gaseous AlFI, name: fluoroiodoaluminium
functional: binary-encounter-Bethe (BEB) theory on G0W0 levels//ωB97X-D3(BJ)
remark: not checked against measurements
total cross section for ionization by electron impact at 10 eV: 0.148 Å²
total cross section for ionization by electron impact at 12 eV: 0.989 Å²
total cross section for ionization by electron impact at 15 eV: 2.57 Å²
total cross section for ionization by electron impact at 20 eV: 4.89 Å²
total cross section for ionization by electron impact at 30 eV: 7.64 Å²
total cross section for ionization by electron impact at 50 eV: 9.29 Å²

H2 adsorbed on Al-terminated RuAl(100) precovered with 7.4 CH3 per nm², 1.07 nm² cell
functional: rev-vdW-DF2
remark: a stray imaginary mode, so a lower structure may lie near
net Bader charge of the adsorbate: 0.00 e
adsorption-induced work function change: -0.01 eV
maximum harmonic vibrational wavenumber of the adsorbate: 4288 1/cm

baddeleyite (ZrO2), interstitial nitrogen atom (N_i), spin magnetic moments of 0 and 1 μB in charge states +5 and +4, respectively, metastable in charge state +5
functional: HISS
remark: a lower electronic state was found; one charge is never the lowest (negative U); an unsure charge correction; the host also self-traps holes; such values missed their lab check
Franck-Condon photoionization energy for hole release from charge +5: 2.37 eV

monoclinic HfO2(-111) hydroxylated to 2.3 bridged and 2.3 terminal OH groups/nm², surface Hf atom (bonded to 6 O, and to Cl of the adsorbate; 1.8 Å below the adsorbate-free surface's top heavy atom; one of 2 alike) beside intact adsorbed GaCl3, θ = 0.76 nm⁻²
functional: r2SCAN ΔSCF on r2SCAN+rVV10 geometries
remark: its lab check passed, but had no case like this; its calibration, in a metal, may not carry over; less sure for a transition metal in a compound
Hf 4f7/2 core-level binding energy (CLBE, from the surface's pre-adsorption vacuum level, aligned to one measured peak): 21.42 eV

substitutional Gd atom occupying the Hf site at the (011) wall between head-to-tail 90° domains in polar orthorhombic Hf0.5Zr0.5O2 (Pca21), a twin that exchanges b and c, by the operation (a,c,b), cations ordered in planes that alternate along a, charge -1, defect at (0, 0, 0) of the non-polar parent's cell, one defect per 75 Å² of wall
functional: PBEsol on r2SCAN+rVV10 geometries
remark: not checked against measurements; the periodic cell distorts the wall's potential step; the wall slides freely from some places; a deeper place may be missing; uncorrected for its images' field, which can attract the wall
binding energy of the defect to the domain wall, positive for attraction: 0.066 eV

a single Au adatom at an A step (with a square microfacet) of Ir(111)
functional: transition-state theory on RPBE with r2SCAN+rVV10's prefactor
remark: the same calculation in r2SCAN+rVV10 missed its lab check on barriers; only a scale, as the barrier is under 3 kT
jump rate per path over the step edge to the lower terrace at 25 °C: 3.8e+11 s⁻¹
jump rate per path over the step edge to the lower terrace at 100 °C: 4.6e+11 s⁻¹
jump rate per path over the step edge to the lower terrace at 250 °C: 5.7e+11 s⁻¹
jump rate per path over the step edge to the lower terrace at 400 °C: 6.4e+11 s⁻¹

tantalum solute at the Σ11[1-10](332) symmetrical tilt grain boundary in face-centered cubic copper, substituted for Cu where the boundary is most open, one solute atom per 1.20 nm² of grain boundary
functional: r²SCAN
remark: this method missed its lab check
E_seg relative to a substitutional site in bulk Cu (negative if bound): -0.42 eV

amorphous In-Ga mixed oxide with a molar In-to-Ga ratio of 1:2, In atom (with a share of the trapped electrons; neighbours O at 2.13 and 2.17 Å; nearest metal Ga at 2.98 Å; 1.79 Å from the defect) at an O vacancy (charge 0; the missing O was bonded to 2 In and 2 Ga; nearest metals In at 1.8 Å, Ga at 2.1 Å, Ga at 2.1 Å, In at 2.6 Å and Ga at 3.3 Å)
functional: r²SCAN
remark: such values missed their lab check, which had only other elements; a learned potential made the glass
¹¹⁵In NMR quadrupolar coupling parameter C_Q: -479 MHz
asymmetry ηQ of the quadrupole coupling tensor: 0.79

EtOH adsorbed on β-Si3N4(0001) with 6.0 Si-H and 6.0 NH per nm², adsorbed as the whole molecule, 0.67 per square nanometre
functional: RPBE-D3//r2SCAN+rVV10
remark: not checked against measurements
E_ads (negative for stable adsorption): -0.51 eV

InGaZnO4 (amorphous, low density, 5.53 g/cm³), O atom (bonded to 2 In and 1 Zn; 3.93 Å from the defect) at an O vacancy with one H 2.2 Å away (charge -1; as H on metal; the missing O was bonded to 2 In and 1 Ga; the metals nearest to the vacant site are In at 1.4 Å, In at 1.9 Å, Ga at 2.9 Å, Zn at 3.0 Å and Ga at 3.1 Å)
functional: HSE06 on r2SCAN geometries
remark: such values missed their lab check; a learned potential made the glass; it may ionize in a larger cell; metals trap two of the electrons, and in HSE06 such forms are almost never as stable as charge +1
¹⁷O quadrupole coupling constant (C_Q): 4.30 MHz

GaN, layered hexagonal, buckling suppressed by constraint, cation-site dopants Ca (16.7%) and Zr (16.7%), in-plane lattice fixed to that of wurtzite (0001) at 0% biaxial strain, one Ga32Ca8Zr8N48 special quasirandom structure
functional: LDA
remark: the same calculation in HSE06 missed its lab check
computed band gap (counting any defect levels): 1.76 eV

Ga2O3 in the amorphous phase, O atom (bonded to 3 Ga; 2.61 Å from the defect) at an O vacancy holding one H (charge -1; as H on metal; the missing O was bonded to 3 Ga; nearest metals Ga at 1.7 Å, Ga at 1.7 Å, Ga at 2.0 Å, Ga at 3.3 Å and Ga at 3.3 Å)
functional: r²SCAN
remark: such values missed their lab check; a learned potential made the glass; metals trap two of the electrons
¹⁷O quadrupole coupling constant (C_Q): -4.86 MHz
asymmetry ηQ of the quadrupole coupling tensor: 0.79